Computed values

crystal  system  method  remark  band-center energy of the second-lowest Ti d level in the majority-spin conduction band, referenced to the VBM [eV]  onset of the second-lowest majority-spin Ti d-derived conduction-band level above the VBM [eV]  E_top of the second-lowest majority-spin Ti d conduction-band level − E_VBM [eV]  occupation of the second-lowest majority-spin Ti d level in the CB [%]  localisation on Ti of the next-to-lowest majority-spin Ti d level in the conduction band [%]
InGaZnO4 (space group R3m) doped with 3.1×10²¹ cm⁻³ Ti on 25% of the Zn sites  crystal with Ga and Zn in separate layers, periodic array of neutral dopants, at the undoped r2SCAN lattice, site symmetry m, no spin-orbit coupling  r2SCAN  not checked against measurements; another form is close in energy, and other methods may prefer it; the valence band edge is ill-defined  4.09  3.85  4.36  0.0  73